Computed values

Cd4S2TeSe (space group I-42m); DFT-PBEsol; unit-cell edge length a 6.065 Å; cell parameter along the c axis 12.10 Å; crystallographic density D_x 5.375 g/cc; avg. NN distance r_NN 2.591 Å; mean Cd–neighbor distance (4 nearest neighbors) 2.627 Å
B2S2Te, isolated sheet, two layers, turned 180°, S over B; PBE+D3(BJ); vacuum work function 3.67 eV